hexagonal Gd2O3 (space group P-3m1) (+0.5% biaxial strain in the (10-10) plane) was studied in DFT-HSE06, where its magnetic moment equals 2.80 μB/atom.
Within rev-vdW-DF2, Ge$_{2}$Sn$_{2}$S$_{5}$Se$_{3}$ (space group P3m1) (under 2 GPa) is found to have a mean atomic volume of 21.4 Å^3/atom.
Within MACE-MPA-0 (machine-learned potential), LuSc$_{2}$ZnN (lutetium scandium zinc nitride) (space group P4/mmm) is found to have a mean atomic volume of 17.9 Å^3/atom.
Within DFT-r2SCAN, BaPdP$_{2}$ (barium palladium phosphide) (space group Cmcm) is found to have a mean atomic volume of 21.3 Å^3/atom.
Within DFT-HSE06, V$_{2}$TaNbO$_{8}$ (vanadium tantalum niobium oxide) (space group Cmm2) (ferromagnetically ordered) is found to have a calculated band-gap energy of 2.39 eV.
Ga$_{5}$Al$_{3}$Se$_{7}$S (space group P3m1) (under 2 GPa) was studied in r2SCAN+D3(BJ), where its calculated minimum direct band gap equals 1.323 eV.
Within HSE06+BSE, BaAl2O4 (space group P6322) (-1.2% biaxial strain in the (0001) plane) is found to have an index of refraction n at a wavelength of 589 nm accounting for electron-hole attraction of 1.796. Measurements on unstrained BaAl2O4 (P63) find a refractive index of 1.683 (at 589 nm).
C$_{16}$H$_{16}$N$_{2}$Te$_{4}$ (space group P-1) was studied in DFT-r2SCAN (remark: doubtful: it includes the strain energy of another functional's geometry), where its ΔE$_{f}$ equals 0.09 eV/atom.